Simulation summary

Formula & Symmetry & Case & Functional & Computed energy gap [eV] \\
\hline
ordered ZnS0.5Se0.5 & P-4m2 & biaxially strained by -3% in the (001) plane & DFT-PBE & 1.68 \\